First-principles data

LaY4Sb5 (space group Immm) by r2SCAN+rVV10 => Re(ε) at 633 nm 8.8, imaginary part of the dielectric function at 633 nm 11
CN₂Zr₃ (space group No. 71) by r²SCAN => free-carrier plasma frequency 6.71 eV, √⟨v_F²⟩ 8.66 ×10⁵ m/s, interconnect figure of merit ρλ 9.97 ×10⁻¹⁶ Ω m², minimum plasma energy ħω_p 5.86 eV, ħω_p (max) 7.41 eV, ρλ along the most favorable axis 8.60 ×10⁻¹⁶ Ω m²
F₆KNaPt (space group No. 149) by r²SCAN => volume per atom 17.0 Å³ per atom
MoRh₂V₃ (space group No. 65) by r²SCAN => μ_0M_s 0.41 T, degree of spin polarisation at the Fermi energy 77 %
AgCl₄Na₃ (space group No. 139) by r2SCAN + SOC => valence-band spin splitting Δ_v 0.00 meV, linear spin-splitting coefficient for holes 0.00 eV Å, spin-splitting energy ΔE (CB) 0.00 meV, coefficient α of the linear-in-k spin splitting in the conduction band 0.00 eV Å
IrNb₆Rh₅ (space group No. 71) by r²SCAN => average imaginary part of the interband relative permittivity (800–2500 nm) 24
Ag₄CaLa (space group No. 216) by r²SCAN => volume per atom 22.7 Å³ per atom
Ce3Pu2O9 (space group I-4m2) by r2SCAN+U => E_form -3.66 eV per atom
CHf₃NP (space group No. 164) by r²SCAN => shortest Hf–C bond length 2.27 Å, shortest Hf–N bond length 2.30 Å, shortest Hf–P bond length 2.58 Å
CaGaGe₃ (space group No. 11) by r²SCAN => average Bader volume of Ca 14.4 Å³, average Bader volume of Ga 19.5 Å³, average Bader volume of Ge 26.4 Å³
CoLa₂MgSn (space group No. 123) by r²SCAN => elastic stiffness C11 104 GPa, elastic stiffness C12 33.3 GPa, elastic stiffness C13 26.9 GPa, elastic stiffness C33 119 GPa, elastic stiffness C44 33.6 GPa, elastic stiffness C66 17.4 GPa
As₂BiHf₄Sb (space group No. 187) by r²SCAN => average Bader volume of Hf 15.2 Å³, average Bader volume of Bi 32.9 Å³, average Bader volume of Sb 31.4 Å³, average Bader volume of As 25.6 Å³
AlMn₂O₄ (space group No. 62) by r2SCAN+U => V_zz(Al) -2.93 ×10²¹ V/m², η_Q(Al) 0.84, absolute value of eQV_zz/h at the aluminum nucleus 10.4 MHz, highest ν_NQR(Al) 2.82 MHz
Br₄Cl₃Ta₃Te (space group No. 156) by r2SCAN+rVV10 => Bader partial charge averaged over Ta sites 1.53 e, Bader partial charge averaged over Te sites -0.42 e, Bader partial charge averaged over Br sites -0.59 e, Bader partial charge averaged over Cl sites -0.61 e
Ba3V2O8 (space group R-3m) by r²SCAN => G-modulus 35.1 GPa, Young modulus 91.7 GPa, lateral contraction ratio ν 0.31, density ρ 5.16 g/cm³, modulus of hydrostatic compression 77.9 GPa, elastic anisotropy (universal index) 0.29 [measured: density = 5.2 g/cm³ (Sr3(PO4)2 type, single crystal, X-ray density, X-ray diffraction)]
KRhF5 (space group Imma) by HSE06 => computed E_g^dir 2.73 eV
Ag₂CrS₆Zr₂ (space group No. 13) by r²SCAN => number of electrons in occupied 4d states per Ag atom 9.8, centroid of the occupied Ag 4d PDOS (E_F = 0) -4.62 eV, number of electrons in occupied 3d states per Cr atom 4.7, centroid of the occupied Cr 3d PDOS (E_F = 0) -3.43 eV, number of electrons in occupied 4d states per Zr atom 2.7, number of electrons in occupied 3p states per S atom 4.7
K₂MgPa₂Se₆ (space group No. 12) by r2SCAN+rVV10 => electron m* at 5° relative to the a axis 2.6 m₀, electron m* (∥ b) 2.8 m₀, electron effective mass along a direction 5° from the reciprocal axis c* 13 m₀
CdCl₅KRb₂ (space group No. 71) by HSE06 => computed E_g 4.95 eV
YRh4P2 (space group P42/mnm) by r²SCAN => V_zz(Y) 7.30 ×10²¹ V/m², η_Q(Y) 0.89, V_zz(Rh) -5.90 ×10²¹ V/m², η_Q(Rh) 0.63, V_zz(P) 0.84 ×10²¹ V/m², η_Q(P) 0.38
CsI₅Rb₄ (space group No. 166) by r2SCAN shifted to the HSE06 gap + SOC => static refractive index n(0) 1.70, optical permittivity ε_opt 2.89, n at 589 nm 1.74, long-wavelength birefringence 0.001, birefringence at 589 nm 0.002, constringence 26
AlCFe₃ (space group No. 166) by r²SCAN => density of states at the Fermi level 0.64 per eV per atom
Al₅Rh (space group No. 51) by r²SCAN => free-carrier plasma frequency 5.71 eV, √⟨v_F²⟩ 9.59 ×10⁵ m/s, interconnect figure of merit ρλ 15.1 ×10⁻¹⁶ Ω m², minimum plasma energy ħω_p 4.71 eV, ħω_p (max) 6.64 eV, ρλ along the most favorable axis 11.6 ×10⁻¹⁶ Ω m²
LiInNb3Cl9 (space group P-1) by r2SCAN shifted to the HSE06 gap => static refractive index n(0) 2.56, optical permittivity ε_opt 6.58, n at 589 nm 2.12, long-wavelength birefringence 0.031, birefringence at 589 nm 0.069, direct absorption onset at α = 1 μm⁻¹ 1.44 eV